First-principles data

Crystal & Space group & System & Method & Remark & ΔE$_{sub}$ [eV] \\
\hline
rhombohedral Ta$_2$V$_3$Mo & R$\bar{3}$m, No. 166 & Nb$_{V}$ center, 1 out of 12 & SevenNet-l3i5 (machine-learned potential) & - & 0.41 \\
MnPd9Au2 & P4/mmm & Pt substituting for Au, 1 in 8 & MACE-MPA-0 (machine-learned potential) & - & 0.14 \\
orthorhombic Pd$_2$Au$_5$Zn & Pbam, No. 55 & Pt$_{Au}$ center (site 3 of 3), 1 out of 20 & r2SCAN+rVV10 & doubtful: it includes the strain energy of another functional's geometry & 0.17 \\
stannite Cu$_2$GeS$_4$Zn & - & Ca atom occupying a Cu lattice site (Ca$_\text{Cu}$), 1/10 substitution & HSE06 & doubtful: it includes the strain energy of another functional's geometry & -1.01 \\
hexagonal Sr$_4$Zn$_2$AlSi$_5$ & P$\bar{6}$m2, No. 187 & Hg$_{Zn}$ center, 1 out of 6 & OFR2 & doubtful: it includes the strain energy of another functional's geometry & 0.13 \\
monoclinic SrCa$_2$YPt & P2/m, No. 10 & Ba$_{Sr}$ center, 1 out of 6 & TM & doubtful: it includes the strain energy of another functional's geometry & -0.02 \\
gamma′-Ni3Al & Pm-3m & Rh substituting for Al, 1 in 8 & PET-OMat-S (machine-learned potential) & - & 1.87 \\
monoclinic Cu$_4$Zn$_8$Sn & C2/m, No. 12 & Hg$_{Zn}$ center (14-fold site), 1 out of 16 & LDA & doubtful: it includes the strain energy of another functional's geometry & 0.26 \\
rhombohedral CrMn$_3$S$_6$ & R$\bar{3}$, No. 148 & Ti$_{Mn}$ center (site 2 of 2), 1 out of 9 & r2SCAN+rVV10 & doubtful: it includes the strain energy of another functional's geometry & -1.96 \\
orthorhombic SiS2 & Ibam & Li substituting for Si, 1 in 12 & SevenNet-0+D3(BJ) (machine-learned potential) & - & 1.26 \\
monoclinic Ag$_2$Ga$_2$S$_3$Te & C2, No. 5 & P$_{S}$ center (site 1 of 2), 1 out of 12 & PBEsol & - & 1.40 \\
B3N2P & C222 & S substituting for N (site 3 of 3), 1 in 8 & PBEsol+D3 & doubtful: it includes the strain energy of another functional's geometry & 3.94 \\
monoclinic MgHg$_4$Te$_5$ & Cm, No. 8 & Br$_{Te}$ center (site 5 of 5), 1 out of 15 & vdW-DF & doubtful: it includes the strain energy of another functional's geometry & -0.62 \\
cubic MgCu$_5$ & F$\bar{4}$3m, No. 216 & Zn$_{Mg}$ center, 1 out of 4 & BLYP & doubtful: it includes the strain energy of another functional's geometry & 0.77 \\
hexagonal Zr$_5$AlSn$_3$ & P6$_3$/mcm, No. 193 & Si$_{Al}$ center, 1 out of 4 & AM05 & doubtful: it includes the strain energy of another functional's geometry & -1.25 \\
ZrSnS2Se2 & C2/m & In substituting for Sn, 1 in 6 & rVV10 & - & 0.20 \\